{"compound": "zinc-blende Ge0.5Si0.5", "system": "Rh-for-Si substitution (Rh_Si), ordered approximant, 1×10²⁶ neutral defects/m³, unpaired electrons per defect: 1", "method": "HSE06 (partly with r2SCAN force constants) + T-matrix and Boltzmann transport", "remark": "the same calculation in r2SCAN missed its lab check; leaves out scattering by the defect's spin or reorientation; rough, as its electronic state depends on the k-points; the real, disordered material conducts heat much less well", "κph at T = 200 K [W/mK]": 32.0, "κph at T = 400 K [W/mK]": 22.9, "κph at T = 600 K [W/mK]": 18.7}
{"compound": "BN", "space_group": "F-43m", "system": "interstitial Mo, neutral, 1e20 defects/cm³", "method": "PBEsol (partly with r2SCAN force constants) + T-matrix and Boltzmann transport", "remark": "the same calculation in r2SCAN missed its lab check; from a small supercell, whose images affect the defect strongly", "κph at T = 200 K [W/mK]": 231, "κph at T = 400 K [W/mK]": 160, "κph at T = 600 K [W/mK]": 151}
{"compound": "beta-silicon nitride", "space_group": "P63/m", "system": "Au interstitial defect (Au_i), +1 charge state, 1 × 10²⁰ defects per cm³, excluding scattering by free carriers, isotropic average", "method": "r2SCAN + T-matrix and Boltzmann transport", "remark": "this method missed its lab check on dopants that give free carriers; the defect's scattering is probably a little low; this method makes the pure crystal's conductivity far too high", "κph at T = 200 K [W/mK]": 163, "κph at T = 400 K [W/mK]": 88.6, "κph at T = 600 K [W/mK]": 59.1}
{"compound": "α-gallium oxide", "system": "Cu-for-Ga substitution (Cu_Ga), neutral charge state, spin moment 2 μB, defect density 1×10²⁰ cm⁻³, orientationally averaged", "method": "HSE06 (partly with r2SCAN force constants) + T-matrix and Boltzmann transport", "remark": "the same calculation in r2SCAN missed its lab check; leaves out scattering by the defect's spin or reorientation", "κph at T = 200 K [W/mK]": 24.4, "κph at T = 400 K [W/mK]": 10.4, "κph at T = 600 K [W/mK]": 6.85}